Calculated properties

formula & symmetry & system & theory & remark & formation energy [eV/atom] & experimental value \\
\hline
NaLiBi2Te4 & I-4m2 & 1/1 superlattice & AM05 & - & -0.49 & - \\
FeRuCo2Ni2 & Pc & 2/2 superlattice & DFT (PBE) & - & 0.09 & - \\
AlGaNAs & P3m1 & - & DFT (PBE) & - & -0.32 & - \\
δ-hafnium mononitride & - & - & DFT (PBE) & - & -1.75 & formation enthalpy = -88.24 kcal/mol (cubic) \\
SrSeS & Cmme & 2/2 superlattice & MACE-MPA-0 (machine-learned potential) & - & -1.27 & - \\
CdI2-type tin(IV) selenide & - & - & PBE+D3(BJ) & - & -0.37 & formation enthalpy = -124.7 kJ/mol (298 K) \\
Al2MnNi & P4/mmm & - & PBE+D2 & doubtful: it includes the strain energy of another functional's geometry & -0.46 & - \\
Ni2SnBi & P-3m1 & 4/4 superlattice & LAK & doubtful: it includes the strain energy of another functional's geometry & 0.12 & - \\
Ti2MoWSe2S2 & P3m1 & 2/2 superlattice & DFT (PBE) & - & -0.59 & - \\
Zr3CN & R32 & - & DFT (PBEsol) & - & -1.16 & - \\
Pb2Sn2SeSTe2 & P4/mmm & 1/1 superlattice & DFT (LDA) & - & -0.34 & - \\
cubic perovskite cesium cadmium fluoride & Pm-3m & - & PET-MAD-S 1.6 (machine-learned potential) & - & -2.75 & - \\
Ba3SrBiSb & Pmmm & 2/2 superlattice & optB88-vdW & - & -0.90 & - \\
Ba2Sr2TeSe3 & P4mm & 2 + 2 superlattice & DFT (PBE) & - & -1.94 & - \\
Zr2GeSiO8 & I-4 & - & rSCAN & doubtful: it includes the strain energy of another functional's geometry & -3.13 & - \\
Ir2Cu3Ni3 & P2/c & 2/2 superlattice & DFT (PBE) & - & 0.08 & - \\
CdAlGaS4 & I-4 & 1/1 superlattice & SevenNet-0 (machine-learned potential) & - & -0.84 & - \\
Cd2AsBr & - & nanosheet & SevenNet-l3i5+D3(BJ) (machine-learned potential) & - & -0.27 & - \\
Fe4Sb2TeSe & P-6m2 & 1/1 superlattice & DFT (PBEsol) & - & -0.02 & - \\
HfSSe & C2/m & - & r2SCAN+rVV10 & doubtful: it includes the strain energy of another functional's geometry & -1.72 & - \\
CoAg & P-6m2 & - & PBE+D2 & - & 0.49 & - \\
Al2Ga2P3N & Amm2 & 1/1 superlattice & DFT (LDA) & - & -0.51 & - \\
FeCoNi & I4mm & - & MACE-MPA-0 (machine-learned potential) & - & -0.01 & - \\
MoSTe & - & nanosheet & DFT (LDA) & - & -0.58 & - \\
In3Ga3P2As2Sb2 & Pmn21 & 2/2 superlattice & PET-MAD-S 1.6+D3(BJ) (machine-learned potential) & - & -0.30 & - \\
ScRu3C & Pm-3m & - & SevenNet-0 (machine-learned potential) & - & -0.32 & - \\
ordered Rb0.5Li0.5Se & P63/mmc & - & DFT (r2SCAN) & doubtful: it includes the strain energy of another functional's geometry & -0.86 & - \\
ordered Ta0.5Nb0.5C & P-6m2 & - & MACE-MPA-0 (machine-learned potential) & - & -0.23 & - \\
CsKSn2P2 & P3m1 & 1/1 superlattice & DFT (LDA) & doubtful: it includes the strain energy of another functional's geometry & -0.38 & - \\
YNbN2Se & P-6m2 & - & DFT (PBEsol) & - & -1.42 & - \\
Na2TaNbO6 & R3 & - & BLYP & - & -2.80 & - \\
indium monosulfide (InS) & - & nanosheet & DFT (r2SCAN) & doubtful: it includes the strain energy of another functional's geometry & -0.70 & - \\